HSE06 on r2SCAN geometries gives an O atom (bonded to 3 In and 1 Zn; 3.08 Å from the defect) at interstitial H (charge +1; as a hydroxyl; nearest metals Ga at 2.3 Å, Zn at 2.6 Å, In at 2.8 Å, In at 2.9 Å and In at 3.0 Å) in amorphous InGaZnO4 (remark: such values missed their lab check; a learned potential made the glass; includes a lasting rearrangement of the glass) a nuclear quadrupole coupling constant C_Q of ¹⁷O of -1.68 MHz.